Computed values

C12H16CdN2S8 (C2/m) was studied in rVV10, where its V/N equals 13.7 Å3/atom. Within DFT (PBEsol), Fe2Al3Sn (Fd-3m) is found to have a Poisson's ratio ν_H in the Hill approximation of 0.349, a polycrystalline longitudinal sound velocity of 5.787 km s⁻¹, a polycrystalline shear wave velocity of 2.787 km s⁻¹ and a Debye characteristic temperature from elastic data of 381.8 K. Within r2SCAN meta-GGA, LiScO2 (R-3m) is found to have a hole effective mass m_h* harmonically averaged over directions of 1.175 m₀. NiPd5In4 (C2/m) was studied in r2SCAN meta-GGA, where its avg. 1NN shell distance (Pd site) equals 2.765 Å. Mg3VO4 (Cmmm) was studied in SevenNet-0 (machine-learned potential), where its G_VRH equals 48.00 GPa, its Young's modulus (Voigt–Reuss–Hill average) equals 126.6 GPa, its Poisson's ratio ν_H in the Hill approximation equals 0.319, its polycrystalline longitudinal sound velocity equals 6.777 km s⁻¹, its polycrystalline shear wave velocity equals 3.492 km s⁻¹ and its Debye characteristic temperature from elastic data equals 542.0 K. VPtSSe3 (P3m1) (with the lattice vectors of TaPtSSe3) was studied in r2SCAN+SOC, where its net magnetic moment μ equals 0.18 μ_B/atom. MoTiSSe3 (Pm) was studied in vdW-DF2 (remark: doubtful: it includes the strain energy of another functional's geometry), where its formation energy from the elements equals -0.76 eV per atom. Mg4La2AuAg (Amm2) (Amm2 ordered phase, 67% dissimilar pairs) was studied in DFT (PBEsol), where its V/N equals 24.2 Å3/atom.